DFT results

SiH3Br [P21/c] | r2SCAN+D4 | volume: 17.3 Å³/atom